Computed values

We ran r²SCAN+rVV10 on an O atom (bonded to 3 Pd of the surface) of reacted O3 (split into O2 (on Pd) and O (on Pd)) on Pd(111) (clean surface) (adsorbate coverage of 0.95 per nm²) (remark: other products may be lower) and found that its shortest bond length O-Pd (to the surface) is 1.97 Å, its longest bond length O-Pd (to the surface) is 1.98 Å and its height above the adsorbate-free surface's top heavy atom is 1.1 Å.